Computed values

According to DFT-PBEsol, Zr on the Ti site in TiRhCu2 (I4/mmm, No. 139) (1 in every 9 substituted) has a DOS within ~0.4 eV of EF of 0.403 states/eV per atom. At the SCAN+rVV10 level, neutral Pd on the Hf site in MgHf2Pd9 (P4/mmm, No. 123) (supercell size: 24 atoms) shows a DOS within ~0.4 eV of EF of 0.745 states/eV per atom. At the DFT-PBEsol level, YCo2Ga2 (P4/nmm) shows an elastic stiffness coefficient c33 of 174.6 GPa, an elastic stiffness coefficient c44 of 39.49 GPa, a Poisson's ratio (Voigt–Reuss–Hill average) of 0.366, a speed of sound (longitudinal, polycrystalline) of 4.961 km s⁻¹, a shear sound speed (polycrystalline) of 2.282 km s⁻¹ and a θD^el of 307.0 K. At the DFT-r2SCAN level, Bi on the As site in CuCoAs (P4/nmm, No. 129) (1 in every 8 substituted) shows a lattice constant a of 3.789 Å, a c of 5.667 Å, an average distance from the dopant site to its 9 nearest neighbors of 2.674 Å and a volumetric strain based on volume per atom of 3.505 %.